- RuOF₃ (space group P4₂/mnm): r2SCAN density 4.41 g/cm³, energy above competing phases 40 meV/atom, cohesive energy 4.02 eV/atom
- AgBiSn2Se4 (space group R3m): HSEsol energy of formation -0.4 eV/atom
- ThSi (space group Cmcm): r2SCAN net moment 0.0 μB/atom
- ThSeS (space group P6̄2m): r2SCAN+rVV10 volume 23 Å³/atom
- Ti₂Cs₂O₅ (space group Fdd2): r2SCAN+U density 3.72 g/cm³, energy above competing phases 101 meV/atom
- PbF₂ (space group P4/nmm): PBE density 8.28 g/cm³, energy above competing phases 60 meV/atom, cohesive energy 4.06 eV/atom; vs expt.: PbF2 (phase not stated): density = 8.24 g/cm³ (293 K, one of two values), cohesive energy = 3.51 eV per atom (heats of formation)
- Rh₃Sm₇ (space group P6₃mc): PBE (remark: 4f moments left out) net moment 0.0 μB/atom
- NbIBr3 (space group Immm): r2SCAN+D4 density 4.79 g/cm³, energy above competing phases 4 meV/atom